DFT results

Q: What does r²SCAN+rVV10 give for MnS6F2 [C2/m]?
A: The formation energy is -0.78 eV atom⁻¹.

Q: What does r2SCAN give for orthorhombic zinc metasilicate pyroxene?
A: The formation energy is -2.46 eV atom⁻¹.
Experiment gives it a formation enthalpy of -1232 kJ/mol (orthorhombic).

Q: What does r2SCAN give for BaTa2O3(PO4)2 [R-3m]?
A: The formation energy is -2.95 eV atom⁻¹.

Q: What does r2SCAN give for petalite (LiAlSi4O10)?
A: The formation energy is -3.03 eV atom⁻¹.
Measurements on LiAlSi4O10 (petalite) find a formation enthalpy of -4886.5 kJ/mol, or -3.1653 eV/atom (298.15 K).

Task: estimate the r2SCAN result for Na2GdCl5 [Pnma].
Answer: formation energy -2.35 eV atom⁻¹

Task: estimate the r²SCAN+U+rVV10 result for C2H14CuF8N2O4V2 [P-1].
Answer: formation energy -1.42 eV atom⁻¹

Q: What does r2SCAN give for IrP3O9 [P-1]?
A: The formation energy is -1.94 eV atom⁻¹.

Task: estimate the r²SCAN+U result for Sr3FeTiO7 [I4mm].
Answer: formation energy -2.90 eV atom⁻¹

Q: What does r2SCAN give for Ag5(PO4)Te [P4/nmm]?
A: The formation energy is -0.97 eV atom⁻¹.

Task: estimate the r²SCAN+rVV10 result for pentascandium octachloride (Sc5Cl8) [C2/m].
Answer: formation energy -2.13 eV atom⁻¹

Q: What does r2SCAN give for 2H-silicon carbide?
A: The formation energy is -0.29 eV atom⁻¹.
In experiments on SiC (phase not stated), the formation enthalpy is -15 kcal/mol (298 K).

Q: What does r2SCAN give for Ag6GeO4(SO4) [I41/amd]?
A: The formation energy is -0.86 eV atom⁻¹.

Task: estimate the r2SCAN result for Sr2Sc2O5 [C2/m].
Answer: formation energy -3.41 eV atom⁻¹

Q: What does r2SCAN give for Li3TaO4 [P2/c]?
A: The formation energy is -2.71 eV atom⁻¹.

Task: estimate the r²SCAN+U result for Al2V4O9 [C2/c].
Answer: formation energy -2.78 eV atom⁻¹

Task: estimate the r2SCAN result for osmium dioxide (OsO2) [P42/mnm].
Answer: formation energy -1.05 eV atom⁻¹
Measurements on it find a formation enthalpy of -1.02 eV/atom (298 K).

Task: estimate the r2SCAN result for Sr2Cu2ZnO2Se2 [I4/mmm].
Answer: formation energy -1.61 eV atom⁻¹

Q: What does r²SCAN+rVV10 give for HgZnSe2 [Cm]?
A: The formation energy is -0.52 eV atom⁻¹.

Q: What does r2SCAN give for La3AuSiS7 [P63]?
A: The formation energy is -1.85 eV atom⁻¹.

Q: What does r2SCAN give for InNbF6 [R-3]?
A: The formation energy is -3.00 eV atom⁻¹.

Task: estimate the r²SCAN+U result for BaCoTeO5 [C2/c].
Answer: formation energy -1.84 eV atom⁻¹

Task: estimate the r²SCAN+rVV10 result for Mg3Si2O5(OH)4 [P31m].
Answer: formation energy -2.46 eV atom⁻¹
Experimentally, Mg3Si2O5(OH)4 (chrysotile, antigorite) has a formation enthalpy of -4360 kJ/mol (298.15 K).

Task: estimate the r2SCAN result for HfSnF6 [Fm-3m].
Answer: formation energy -3.38 eV atom⁻¹

Q: What does r²SCAN+U give for alpha′-NaV2O5?
A: The formation energy is -2.42 eV atom⁻¹.